First-principles data

PBEsol ΔSCF on r²SCAN+rVV10 geometries run on bare RuAl(110), surface Ru atom (bonded to 6 Al and 4 Ru, and to 2 Cl of the adsorbate; 0.2 Å above the adsorbate-free surface's top heavy atom) beside reacted SiCl4 (split into Cl2Si (on Ru) and 2 × Cl (on Al and Ru)), coverage 1.00 per nm² (remark: its lab check passed, but had no case like this; other products may be lower) finished: Ru 3d5/2 binding energy shift relative to the substrate peak = 0.20 eV